Calculated properties

[rev-vdW-DF2] CCCO* dissociation into C2* and CO* on Rh(100) (remark: not checked against measurements): reaction energy E_rxn, non-interacting separate adsorbates = -0.39 eV
[RPBE//rev-vdW-DF2] CH3CH2I* decomposition to CH2CH2I* + H* over Ir(111) in the presence of coadsorbed ethylcyclopentadienyl (EtCp) at 1.9 nm⁻², cell cross-section 1.61 nm^2 (remark: not checked against measurements): reaction energy E_rxn, non-interacting separate adsorbates = 0.07 eV
[r²SCAN+rVV10] bare Si(100), with buckled dimers (p(2×2)), reaction Si2Cl6 → SiCl3* + SiCl3* (dissociative adsorption; SiCl3 = trichlorosilyl), 1.18 nm² cell (remark: not checked against measurements): relative energy of the product (non-interacting reactants taken as zero) = -2.91 eV, ΔEr (separated reactants → product) at the best site found = -2.98 eV
[rev-vdW-DF2] the reaction [CH3][N]1[SiH]2[N]([CH3])[C]12[CH3]* → cyclo[C(CH3)N(CH3)SiHN(CH3)]* on Ni/Si-terminated NiSi(010) (axes b < a < c) (remark: not checked against measurements; a pose with a barely broken bond is lower): reaction energy E_rxn, non-interacting separate adsorbates = -0.13 eV